First-principles data

5-atom copper cluster adsorbed on the α-cristobalite SiO₂(101) surface bearing 2.4 trimethylsiloxy and 2.4 OH groups per nm², most stable cluster geometry obtained, surface reaction not included
functional: rev-vdW-DF2
remark: the same calculation in r2SCAN+rVV10 missed its lab check; may include a change of the surface itself; an atom lies within the surface; rests on an intact structure that is metastable against reacting with the surface; a cluster changed between flat and heaped in this method; the flat form isn't level
fragmentation energy into adsorbed clusters of 3 and 2 atoms: 1.37 eV